Calculated properties

## Mn3Si2Te6 (space group P-31c, no. 163), Te_Si[0] defect, periodic cell with 44 atoms
r2SCAN meta-GGA results
remark: not the ground state
average outward relaxation of the first-neighbor shell around the defect: 0.302 Å
maximum host-atom displacement Δr_max: 0.485 Å

## Nb3S5 (space group P1, no. 1), Zr_Nb defect (site 3 of 6), on 1 of 12 sublattice sites
r2SCAN meta-GGA results
length of lattice vector a: 5.863 Å
lattice constant b: 7.151 Å
cell length c: 7.960 Å
average nearest-neighbor distance at the 6-coordinate dopant site: 2.564 Å
ΔV/V (per-atom volumes): 1.230 %

## Ga3B2P3Sb2(11-20) surface (space group R3m, no. 160), 3.8 Å thick
r2SCAN+SOC results
ionization potential (IP): 5.33 eV

## Fr2WF6 (space group Fm-3m, no. 225)
TM results
remark: doubtful: the average over energy may be far from the value at the Fermi level itself, and can even change the other way
density of states within about 0.4 eV of the Fermi energy: 0.934 states/eV per atom

## L12 Ni3Sn, Ir_Ni defect, on 1 of 24 sublattice sites
PET-OMat-S (machine-learned potential) results
substitutional energy: 0.33 eV

## Ni2AgSn4 (space group C2/m)
HISS results
volume: 19.5 Å³ per atom

## MgNi (space group P63/mmc), (10-10) surface, 8.6 Å film
DFT-LDA results
density of states within about 0.2 eV of the Fermi energy: 0.673 states/eV per atom

## Na2Li2IrO4 (space group C2/m), neutral O vacancy (4-fold site), 27-atom cell
HISS results
remark: doubtful
calculated maximum bandgap in the neighbourhood of the Fermi energy: 1.325 eV

## GaS (space group R-3m, no. 166), Ru_Ga defect, on 1 of 14 sublattice sites
HSE06+D3(BJ) results
remark: doubtful: it includes the strain energy of another functional's geometry
substitutional energy: 2.62 eV

## YRh4Ga6 (space group P-6m2, no. 187), Co_Rh defect (10-fold site), on 1 of 12 sublattice sites
r2SCAN meta-GGA results
substitutional energy: 1.32 eV

## Zr2Ta3Si4 (space group P2_1/c, no. 14)
HSE06 hybrid DFT results
calculated VBM–CBM gap: 0.00 eV

## Ta2Mo2S3Se5 (space group P3m1)
TASK results
density of states within about 0.4 eV of the Fermi energy: 0.337 states/eV per atom

## Na3H2I(100) surface (space group Immm, no. 71), 8.6 Å thick
HISS results
calculated VBM–CBM gap: 4.82 eV

## K2Al2O3F2 (space group C2/m, no. 12), P_O defect (4-fold site), on 1 of 12 sublattice sites
r2SCAN meta-GGA results
total spin moment per cell: 1 Bohr magnetons
highest spin moment of any atom: 0.444 Bohr magnetons

## CsTlBr2 (space group R-3m, no. 166), S_Br defect, on 1 of 14 sublattice sites
r2SCAN+rVV10 results
substitutional energy: 2.83 eV

## B2 LaIn
r2SCAN meta-GGA results
volume: 31.0 Å³ per atom